Formula	Symmetry	System	Functional	Remark	Result
Al$_2$Pt$_4$LaMg	R$\bar{3}$m, No. 166	Ga incorporated on the Al sublattice (Ga$_{Al}$), 1 in 8	HSE06	-	density of states within about 0.4 eV of the Fermi level 0.322 states/eV per atom
Sc$_3$Se	Pnma, No. 62	-	r2SCAN+D3(BJ)	-	density of states within about 0.4 eV of the Fermi level 0.912 states/eV per atom
Al$_3$Ga$_2$IrSc$_3$	-	thin (10$\bar{1}$0)-oriented layer, about 12 Å thick (on the ordered crystal's own axes), with Sn for the outermost Ga	PBEsol	doubtful: the average over energy may be far from the value at the Fermi level itself, and can even change the other way	density of states within about 0.2 eV of the Fermi level 0.689 states/eV per atom
Zn$_5$Mg$_3$S$_3$O$_2$SeTe$_2$	Pmm2, No. 25	-	HSE06	doubtful: it includes the strain energy of another functional's geometry	energy of mixing from Zn8S3O2SeTe2 and Mg8S3O2SeTe2 in the Pmm2 structure -23.22 meV/atom